Simulation summary

Formula & Space group & System & Theory & Remark & Result \\
\hline
(0001)-oriented hexagonal Ca2Y6SbSe7 surface & P63/mmc & - & r2SCAN & - & surface energy 0.92 J/m² \\
tetragonal Sc2O2Se & I4/mmm & - & HSEsol & - & computed least direct gap 3.11 eV; density 4.65 g/cm³; energy above competing phases 65 meV/atom \\
rhombohedral CoAl3O6 & R3 & - & r2SCAN+rVV10 & - & bulk modulus 263 GPa \\
In2Te5(I) & Cc & (011)-oriented surface & r2SCAN+rVV10 & may be polar & surface energy 0.36 J/m² \\
B2 PdIn & - & - & r2SCAN+rVV10 & - & volume 17.2 Å³ per atom \\
triclinic CuAu3O6 & P1 & - & r2SCAN & - & bulk modulus 105 GPa \\
(121)-oriented orthorhombic DyScSe3 surface & Pnma & - & r2SCAN+rVV10 & - & surface energy 0.78 J/m² \\
monoclinic Ti2SnO6 & C2/c & gap: HSE06, wavelength: 2000, thickness: 500 & r2SCAN with independent particles and HSE06's gap, at 2000 nm & - & refractive index at 2000 nm, if that lies below the direct gap 2.21; birefringence at 2000 nm, if that lies below the direct gap 0.072 \\
(10-1)-oriented monoclinic Cs2TlP7 surface & Cc & - & r2SCAN+rVV10 & - & surface energy 0.24 J/m² \\
chalcopyrite BeSiN2 & - & temperature: 300, bands: hse06, carriers: holes, doping: 19 & derived from HSE06 and from r2SCAN's bands fitted to HSE06's (with spin-orbit coupling) & - & computed band gap with spin-orbit coupling 4.86 eV \\
orthorhombic CsCd2SbTe & Pnma & temperature: 300 & Boltzmann equation in PET-MAD, on a structure that the potential relaxed and DFT didn't & - & mean lattice thermal conductivity at 300 K by the Boltzmann equation in a learned potential 0.76 W/(m K); lattice thermal conductivity in its best direction at 300 K by the Boltzmann equation in a learned potential 0.89 W/(m K); lattice thermal conductivity in its worst direction at 300 K by the Boltzmann equation in a learned potential 0.64 W/(m K); ratio of the best direction's lattice thermal conductivity to the worst's at 300 K by the Boltzmann equation in a learned potential 1.39; mean lattice thermal conductivity with one isotope of each element at 300 K by the Boltzmann equation in a learned potential 0.76 W/(m K); mean width of the phonons, as a share of their frequency, at 300 K by the Boltzmann equation in a learned potential 3.63 % \\
monoclinic Ca2Cu2OI5 & C2/m & - & HSE06 & - & computed band gap 2.64 eV \\